Al(Me-amd)Cl2 adsorbed on Al/Cu-terminated θ-CuAl2(101), Me-amd: N,N'-dimethylacetamidinate / rev-vdW-DF2 (remark: some starts fell apart, so it may be short-lived) / smallest bond length between Al of the adsorbate and Cu of the surface: 2.36 Å / shortest adsorbate-surface Al-Al bond length: 3.05 Å / smallest bond length between N of the adsorbate and Al of the surface: 1.94 Å / smallest bond length between Cl of the adsorbate and Al of the surface: 2.48 Å / longest carbon-nitrogen bond length in the adsorbate: 1.48 Å / intra-adsorbate C–C bond length: 1.50 Å
Al(CH3CH(CH2)CH3)3 adsorbed on Al/Cu-terminated η2-CuAl(001) (axes b < c < a) / rev-vdW-DF2 (remark: a pose with a barely broken bond is lower; some starts fell apart, so it may be short-lived) / smallest bond length between Al of the adsorbate and Cu of the surface: 2.49 Å / shortest adsorbate-surface Al-Al bond length: 2.74 Å / smallest bond length between C of the adsorbate and Al of the surface: 2.19 Å / longest aluminum-carbon bond length in the adsorbate: 2.25 Å / longest intra-adsorbate C-C bond length: 1.55 Å